Calculated properties

At the r²SCAN+rVV10 level, Nb substituting for Ti in Hf3TiS5Se3 (P3m1) (1 in 4) (remark: doubtful: it includes the strain energy of another functional's geometry) shows a substitutional energy of 1.17 eV.

According to DFT (LDA), Ga substituting for Ge in GeSi7 (Amm2) (1 in 4) (remark: doubtful: it includes the strain energy of another functional's geometry) has a substitutional energy of 0.61 eV.

At the DFT-r2SCAN level, Ge_{As} (site 5 of 6) in trigonal In2AlAs3 (P3m1) (site fraction 1/24) shows a substitutional energy of 1.38 eV.

According to PBE+D3, Sb_{As} in zinc-blende gallium arsenide (site fraction 1/16) (remark: doubtful: it includes the strain energy of another functional's geometry) has a substitutional energy of 0.55 eV.

According to MACE-MPA-0+D3(BJ) (machine-learned potential), Pt_{Co} (site 4 of 4) in rhombohedral ordered CoGe0.125Si0.875 (R3) (site fraction 1/16) has a substitutional energy of 0.71 eV.

At the r²SCAN+rVV10 level, C_{N} (next to 4 Ga) in trigonal Ga5AlN3P3 (P3m1) (site fraction 1/12) shows a substitutional energy of 1.34 eV.

At the DFT-PBEsol level, Ag_{Cd} in tetragonal cadmium diarsenide (I4_122) (site fraction 1/8) shows a substitutional energy of 0.93 eV.

At the SCAN level, Rb incorporated on the K sublattice in K2ZrO3 (No. 62) (on 1 of 8 sublattice sites) (remark: doubtful: it includes the strain energy of another functional's geometry) shows a substitutional energy of 0.10 eV.

According to LDA+SOC, Si_{Ge} (next to 4 Sn) in trigonal SnGe2 (P3m1) (site fraction 1/16) (remark: doubtful: it includes the strain energy of another functional's geometry) has a substitutional energy of 0.23 eV.

At the optB88-vdW level, Ba_{Rb} in vacancy-ordered double perovskite rubidium hexabromostannate (site fraction 1/8) (remark: doubtful: it includes the strain energy of another functional's geometry) shows a substitutional energy of -2.12 eV.

According to vdW-DF-C09, Ta_{W} in hexagonal ordered W0.5Mo0.5S2 (P-6m2) (site fraction 1/4) (remark: doubtful: it includes the strain energy of another functional's geometry) has a substitutional energy of -0.71 eV.

According to SevenNet-l3i5+D3(BJ) (machine-learned potential), As_{S} (site 2 of 3) in orthorhombic Li2CdSnS4 (Pmn2_1) (site fraction 1/16) has a substitutional energy of 2.10 eV.